We ran DFT (r2SCAN) on the Ga_Ti defect in tetragonal perovskite BaTiO3 (remark: the perfect host is probably unstable at 0 K) and found that its minimum Ga–O interatomic distance in charge state +1 is 1.86 Å, its Ga off-site displacement, q = +1 is 0.46 Å, its minimum Ga–O interatomic distance in charge state 0 is 1.99 Å, its Ga off-site displacement, q = 0 is 0.18 Å, its minimum Ga–O interatomic distance in charge state -1 is 2.00 Å and its Ga off-site displacement, q = -1 is 0.03 Å.